DFT results

Formula & Space group & experiment & Functional & Remark & Result \\
\hline
Ca$_{5}$Sb$_{2}$Te$_{2}$ & C2/m, monoclinic & - & r2SCAN+rVV10 & - & theoretical density 3.56 g/cm^3; ΔE vs. competing phases 177 meV atom⁻¹; E$_{coh}$ 3.78 eV atom⁻¹ \\
Ga$_{11}$O$_{15}$N (01$\bar{1}$) & P1, triclinic & - & DFT-r2SCAN & - & specific surface energy 1.05 J/m^2 \\
ilmenite-type lithium niobate & - & LiNbO3 (R3c): shear modulus = 68 GPa, Young's modulus = 170 GPa & DFT-r2SCAN & - & shear modulus 41 GPa; Young's modulus 106 GPa \\
ditantalum silicide (011) & Fddd, orthorhombic & - & DFT-r2SCAN & - & specific surface energy 2.69 J/m^2 \\
CdGa$_{2}$SnN$_{4}$ (110) & I$\bar{4}$2m, tetragonal & - & DFT-r2SCAN & - & specific surface energy 1.66 J/m^2 \\
Y10Pb3Sn3 & P-62m & - & DFT-r2SCAN & the magnetic order is undecided & net spin moment 0.06 μB per atom \\
Cr$_{7}$ReN$_{16}$ & P$\bar{6}$m2, hexagonal & - & DFT-r2SCAN & - & cell volume per atom 8.1 Å^3/atom \\
ordered InAs$_{0.25}$P$_{0.75}$ & Amm2, orthorhombic & - & derived from HSE06, and from the study of doping limits (r2SCAN, against HSE06's band edges) & - & doping-limit window width 2.50 eV \\